DFT results

amorphous 2:3:1 indium-gallium-zinc oxide, H atom (neighbours Ga at 1.53 Å (which has 3 O); nearest O at 2.26 and 2.64 Å) at an O vacancy with one H 3.0 Å away (charge -1; as H on metal; the missing O was bonded to 2 Ga and 1 Zn; the metals nearest to the vacant site are Zn at 1.8 Å, In at 2.0 Å, In at 2.5 Å, Ga at 3.3 Å and Ga at 3.5 Å) | r2SCAN (remark: such values missed their lab check, which had only other elements; a learned potential made the glass; metals trap two of the electrons, and in HSE06 such forms are almost never as stable as charge +1; includes a lasting rearrangement of the glass) | electric quadrupole coupling constant C_Q of the ²H nucleus 0.086 MHz | quadrupole asymmetry parameter η 0.05
amorphous 1:4:1 indium-gallium-zinc oxide, H atom (of a hydroxyl; nearest O at 0.983 and 1.70 Å; its O has Ga at 1.89 Å (which has 3 O), In at 2.22 Å (6 O)) at an O vacancy holding two H (charge +2; as one H on metal and a hydroxyl; the missing O was bonded to 3 Ga; nearest metals Ga at 1.5 Å, Zn at 2.9 Å, Ga at 3.0 Å, Ga at 3.0 Å and Ga at 3.0 Å) | r2SCAN (remark: such values missed their lab check, which had only other elements; a learned potential made the glass; includes a lasting rearrangement of the glass) | electric quadrupole coupling constant C_Q of the ²H nucleus 0.233 MHz | quadrupole asymmetry parameter η 0.09
amorphous In-Zn-O with In:Zn = 2:1, H atom (neighbours In at 1.82 Å (which has 4 O), In at 2.27 Å (5 O); nearest O at 2.81 and 2.89 Å) at an O vacancy holding one H (charge +1; as H on metal; the missing O was bonded to 4 In; nearest metals In at 1.9 Å, In at 2.4 Å, In at 2.4 Å, In at 2.8 Å and Zn at 3.5 Å) | LAK on r2SCAN geometries (remark: such values missed their lab check, which had only other elements; a learned potential made the glass) | electric quadrupole coupling constant C_Q of the ²H nucleus 0.059 MHz | quadrupole asymmetry parameter η 0.07
amorphous In-Ga-O with In:Ga = 1:5, H atom (of a hydroxyl; nearest O at 1.005 and 1.54 Å; its O has Ga at 1.91 Å (which has 4 O), Ga at 2.03 Å (5 O)) at interstitial H (charge -1; as a hydroxyl; nearest metals Ga at 2.5 Å, Ga at 2.5 Å, Ga at 2.6 Å, Ga at 2.6 Å and Ga at 2.9 Å) | LAK on r2SCAN geometries (remark: such values missed their lab check, which had only other elements; a learned potential made the glass; metals trap two of the electrons, and in HSE06 such forms are almost never as stable as charge +1; includes a lasting rearrangement of the glass) | electric quadrupole coupling constant C_Q of the ²H nucleus 0.173 MHz | quadrupole asymmetry parameter η 0.13
amorphous In-Ga-Zn oxide (In:Ga:Zn = 1:1:2), H atom (neighbours Zn at 1.68 Å (which has 3 O), Zn at 1.81 Å (3 O); nearest O at 2.58 and 2.72 Å) at interstitial H (charge -1; as H on metal; nearest metals Zn at 1.7 Å, Zn at 1.8 Å, Zn at 2.8 Å, Zn at 3.0 Å and In at 3.0 Å) | HSE06 on r2SCAN geometries (remark: such values missed their lab check, which had only other elements; a learned potential made the glass; usually not the lowest form at this charge) | electric quadrupole coupling constant C_Q of the ²H nucleus -0.037 MHz | quadrupole asymmetry parameter η 0.88
amorphous In-Ga-O with In:Ga = 1:1, H atom (of a hydroxyl; nearest O at 0.966 and 2.39 Å; its O has Ga at 1.90 Å (which has 5 O), In at 2.08 Å (5 O)) at interstitial H (charge +1; as a hydroxyl; nearest metals In at 2.5 Å, Ga at 2.5 Å, Ga at 2.7 Å, Ga at 3.1 Å and Ga at 3.1 Å) | r2SCAN (remark: such values missed their lab check, which had only other elements; a learned potential made the glass; includes a lasting rearrangement of the glass) | electric quadrupole coupling constant C_Q of the ²H nucleus 0.297 MHz | quadrupole asymmetry parameter η 0.05
amorphous 1:3:6 indium-gallium-zinc oxide, H atom (neighbours Zn at 1.57 Å (which has 3 O), Zn at 1.88 Å (4 O); nearest O at 2.35 and 2.83 Å) at interstitial H (charge -1; as H on metal; nearest metals Zn at 1.6 Å, Zn at 1.9 Å, Zn at 2.7 Å, Ga at 2.9 Å and Zn at 3.3 Å) | HSE06 on r2SCAN geometries (remark: such values missed their lab check, which had only other elements; a learned potential made the glass; usually not the lowest form at this charge; includes a lasting rearrangement of the glass) | electric quadrupole coupling constant C_Q of the ²H nucleus 0.066 MHz | quadrupole asymmetry parameter η 0.34
amorphous 3:2:1 indium-gallium-zinc oxide, H atom (neighbours Ga at 1.75 Å (which has 4 O), In at 2.16 Å (5 O), In at 2.36 Å (5 O); nearest O at 2.44 and 2.57 Å) at an O vacancy holding one H (charge +1; as H on metal; the missing O was bonded to 2 In and 1 Ga; nearest metals Ga at 1.8 Å, In at 2.2 Å, In at 2.3 Å, In at 3.6 Å and Ga at 3.7 Å) | r2SCAN (remark: such values missed their lab check, which had only other elements; a learned potential made the glass) | electric quadrupole coupling constant C_Q of the ²H nucleus -0.035 MHz | quadrupole asymmetry parameter η 0.83